GGA-PBEsol run on α-CuInSe2, W substitutional on In, sublattice concentration 1/10 finished: net spin moment of the cell = 1.074 μB, largest spin moment on one atom = 0.581 μB